Calculated properties

| compound | space group | theory | mass density [g/cc] | mean nearest-neighbour distance [Å] | lattice parameter a [Å] | mean distance between the indium site and the 6 closest atoms [Å] |
|---|---|---|---|---|---|---|
| InF | Fm-3m | r²SCAN | 5.401 | 2.740 | 5.480 | 2.740 |